SnGe7Te8 (No. 160) by HSE06 with spin-orbit coupling => spin splitting at the conduction edge in HSE06 1 meV, linear coefficient of the conduction edge's spin splitting in HSE06 0.12 eV Å, share of Rashba's pattern in the conduction edge's spins in HSE06 100 %, share of the conduction edge's spins on one axis in HSE06 50 %, overall share of the conduction edge's spins on one axis in HSE06 50 %, valley splitting of the valence edge in HSE06 0.000 meV